Q: What does DFT (LDA) give for Cd3Be3S5Se [P3m1]?
A: The harmonic average of the effective mass of holes over crystal directions is 0.537 m_e.

Task: estimate the DFT (PBE) result for CuBi2AlSe5 [No. 156].
Answer: electronic DOS in a window of about ±0.2 eV centered on the Fermi energy 0.071 states/eV per atom